Simulation summary

Within r2SCAN, interstitial H in amorphous In-Ga-Mg oxide (In:Ga:Mg = 1:1:1) (154-atom sample no. 1) (remark: a learned potential made the glass; not checked against measurements) is found to have an all-O-site mean energy relative to the global minimum found, q = +1 of 0.86 eV and a spread (standard deviation) of the site energies over all O sites, charge state +1 of 0.42 eV.